Simulation summary

[r²SCAN+rVV10] R-3m Al4C3(0001) with a R-3m CuAlO2(01-12) overlayer: interfacial work of separation = 0.95 J/m2, shortest distance across the interface = 1.93 angstrom, dipole potential step across the interface = -0.23 eV
[r²SCAN+rVV10] Pm-3m TbMg(111) with a P-3m1 PdTe2(0001) overlayer: interfacial work of separation = 2.86 J/m2, shortest distance across the interface = 2.82 angstrom, work function difference (film minus the substrate) = 2.12 eV
[r²SCAN+rVV10] C2/m ZnV2O6(10-1) with a C2/c Y2SiO5(20-1) overlayer: interfacial work of separation = 1.24 J/m2, shortest distance across the interface = 1.77 angstrom, dipole potential step across the interface = -1.00 eV
[r²SCAN+rVV10] R-3c AlF3(01-12) with a Fm-3m KI(100) overlayer: interfacial work of separation = 0.47 J/m2, shortest distance across the interface = 2.40 angstrom, dipole potential step across the interface = -2.30 eV
[r²SCAN+rVV10] P4/mmm Ba2Nb5O9(001) on P21/c As2Se3(010) (remark: this method failed a lab check: work of separation): interfacial work of separation = 0.94 J/m2
[r²SCAN+rVV10] Pnma LaYO3(001) with a Cmcm SnSe(010) overlayer: interfacial work of separation = 0.82 J/m2, shortest distance across the interface = 2.17 angstrom, dipole potential step across the interface = 0.92 eV
[r²SCAN+rVV10] P21212 Pd7Se4(100) with a P-31m Ta2N(10-10) overlayer: interfacial work of separation = 3.60 J/m2, shortest distance across the interface = 2.46 angstrom, work function difference (film minus the substrate) = -0.75 eV
[r²SCAN+rVV10] Pm-3m Po(110) with a Pm-3m YPd3(110) overlayer: interfacial work of separation = 2.27 J/m2, shortest distance across the interface = 2.71 angstrom, work function difference (film minus the substrate) = -0.15 eV
[r²SCAN+rVV10] P-3m1 Ge2Sb2Te5(0001) with a P42/nmc HfO2(101) overlayer: interfacial work of separation = 0.41 J/m2, shortest distance across the interface = 2.92 angstrom, dipole potential step across the interface = 0.23 eV
[r²SCAN+rVV10] Im-3m Nb(110) on Pnma LaLuO3(100) (remark: this method failed a lab check: work of separation): interfacial work of separation = 2.00 J/m2
[r²SCAN+rVV10] Pnma PtSi(101) on R-3m Sb2Te3(0001) (remark: this method failed a lab check: work of separation): interfacial work of separation = 0.80 J/m2
[r²SCAN+rVV10] F-43m AlAs(110) with a P4/nmm LaCuOSe(102) overlayer: interfacial work of separation = 1.10 J/m2, shortest distance across the interface = 1.81 angstrom, dipole potential step across the interface = -1.22 eV
[r²SCAN+rVV10] Im-3m Ta(100) on Pnna GeAsSe(001) (remark: this method failed a lab check: work of separation): interfacial work of separation = 3.21 J/m2
[r²SCAN+rVV10] P-3c1 Mg4Nb2O9(0001) with a Fm-3m ThN(100) overlayer (remark: this method failed a lab check: work of separation): interfacial work of separation = 2.09 J/m2
[r²SCAN+rVV10] film of Ta(110) on LaScO3(100) (remark: this method failed a lab check: a work of adhesion's change between two substrates): interfacial work of separation = 2.13 J/m2, adhesion energy W_ad (capped at twice the metal's surface energy) = 2.13 J/m2, contact angle θ = 105 °
[r²SCAN+rVV10] Fm-3m Ca(100) on P4/nmm ZrSiS(001): interfacial work of separation = 1.28 J/m2, shortest distance across the interface = 2.68 angstrom, work function difference (film minus the substrate) = -2.01 eV
[r²SCAN+rVV10] R-3m YOF(0001) with an I-42d SiO2(101) overlayer: interfacial work of separation = 0.38 J/m2, shortest distance across the interface = 1.63 angstrom, dipole potential step across the interface = 1.40 eV
[r²SCAN+rVV10] I4/mmm VNi3(101) on Pm-3m Fe4N(110): interfacial work of separation = 5.24 J/m2, shortest distance across the interface = 2.32 angstrom, work function difference (film minus the substrate) = 0.69 eV
[r²SCAN+rVV10] Pbcn V2C(010) on P4/mmm TaRu(101): interfacial work of separation = 4.64 J/m2, shortest distance across the interface = 2.15 angstrom, work function difference (film minus the substrate) = -1.13 eV
[r²SCAN+rVV10] R3m GeTe(11-20) with an I-42d AgAlS2(101) overlayer: interfacial work of separation = 0.67 J/m2, shortest distance across the interface = 2.42 angstrom, dipole potential step across the interface = 0.30 eV
[r²SCAN+rVV10] R-3m HgIn(01-12) with a Pm-3m NbIr3(100) overlayer: interfacial work of separation = 3.30 J/m2, shortest distance across the interface = 2.70 angstrom, work function difference (film minus the substrate) = 0.97 eV
[r²SCAN+rVV10] F-43m BAs(110) with a P4/mmm K2PdCl4(001) overlayer: interfacial work of separation = 0.18 J/m2, shortest distance across the interface = 3.19 angstrom, dipole potential step across the interface = -0.83 eV
[r²SCAN+rVV10] I41/amd TiO2(112) with a Pm-3m Ni3Si(100) overlayer (remark: this method failed a lab check: work of separation): interfacial work of separation = 1.68 J/m2
[r²SCAN+rVV10] R-3m NaYS2(0001) with a C2/c CaAl4O7(110) overlayer: interfacial work of separation = 1.04 J/m2, shortest distance across the interface = 2.09 angstrom, dipole potential step across the interface = 2.50 eV
[r²SCAN+rVV10] F-43m AlSb(110) with a R-3m RbDyO2(10-14) overlayer: interfacial work of separation = 0.79 J/m2, shortest distance across the interface = 1.77 angstrom, dipole potential step across the interface = -3.03 eV
[r²SCAN+rVV10] Pnma SrHfO3(010) with a P4/nmm LaCuOS(001) overlayer: interfacial work of separation = 1.66 J/m2, shortest distance across the interface = 1.93 angstrom, dipole potential step across the interface = 2.24 eV
[r²SCAN+rVV10] Fm-3m RaF2(111) with a P6/mmm YSi2(11-20) overlayer (remark: this method failed a lab check: work of separation): interfacial work of separation = 0.61 J/m2
[r²SCAN+rVV10] TaSe2Br2 bilayer (remark: this method failed a lab check: work of separation): work of adhesion = 0.238 J/m2
[r²SCAN+rVV10] Fd-3m LiGa(111) on Pnma Ni2Si(101): interfacial work of separation = 1.93 J/m2, shortest distance across the interface = 2.31 angstrom, work function difference (film minus the substrate) = -1.96 eV
[r²SCAN+rVV10] Im-3m W(110) on P212121 Ag2GeO3(011) (remark: this method failed a lab check: work of separation): interfacial work of separation = 3.55 J/m2
[r²SCAN+rVV10] Fd-3m Ge(110) with a Pmc21 ScAlN2(110) [wurtzite (10-10)] overlayer: interfacial work of separation = 1.47 J/m2, shortest distance across the interface = 1.95 angstrom, dipole potential step across the interface = -1.86 eV
[r²SCAN+rVV10] Ibam Ti6Ge5(010) on Cmcm HfSi2(010): interfacial work of separation = 3.24 J/m2, shortest distance across the interface = 2.50 angstrom, work function difference (film minus the substrate) = -1.50 eV